LuIn [P4/mmm] was studied in GGA-PBE, where its ρ equals 9.55 g/cc, its signed distance to the hull of all other phases (positive above) equals -14 meV per atom, its cohesive energy equals 3.63 eV/atom and its D(EF) equals 0.81 per eV per atom.
Mo2Ga3B2 [Cmmm] was studied in r²SCAN+rVV10, where its ρ equals 7.38 g/cc, its cohesive energy equals 4.95 eV/atom and its D(EF) equals 0.534 per eV per atom.
Within GGA-PBEsol, Ti5Nb5Ge6 [P-6] is found to have a ρ of 7.34 g/cc and a D(EF) of 0.81 per eV per atom.
Within r²SCAN+rVV10, Rb2Li4O3 [I4/mmm] is found to have a ρ of 3.60 g/cc, a signed distance to the hull of all other phases (positive above) of 34 meV per atom and a cohesive energy of 3.53 eV/atom.
Within r²SCAN+rVV10, neodymium oxytelluride [I4/mmm] is found to have a ρ of 7.07 g/cc.
YZr3AlGe3 [Pmm2] was studied in r2SCAN meta-GGA, where its ρ equals 6.31 g/cc, its cohesive energy equals 5.36 eV/atom and its D(EF) equals 0.461 per eV per atom.
Within r²SCAN+rVV10, Mg2PoSe [I-42d] is found to have a ρ of 4.54 g/cc, a signed distance to the hull of all other phases (positive above) of 30 meV per atom and a cohesive energy of 3.27 eV/atom.
Within r²SCAN+rVV10, CsIrPtGe3 [P3m1] (NM calculation) is found to have a ρ of 9.05 g/cc, a cohesive energy of 4.69 eV/atom and a D(EF) of 0.36 per eV per atom.
Within r2SCAN meta-GGA, Ba2PdPt2 [Cmce] is found to have a ρ of 10.14 g/cc, a cohesive energy of 4.72 eV/atom and a D(EF) of 0.252 per eV per atom.
Within r2SCAN meta-GGA, La4NiBe [Amm2] is found to have a ρ of 5.95 g/cc, a cohesive energy of 4.07 eV/atom and a D(EF) of 0.92 per eV per atom.
Gd2Be2O5 [C2/c] was studied in r2SCAN meta-GGA, where its ρ equals 7.26 g/cc, its signed distance to the hull of all other phases (positive above) equals 55 meV per atom and its cohesive energy equals 6.65 eV/atom.
Within r2SCAN meta-GGA, NdPdSb [P63/mmc] is found to have a ρ of 8.44 g/cc, a signed distance to the hull of all other phases (positive above) of 40 meV per atom and a D(EF) of 0.33 per eV per atom.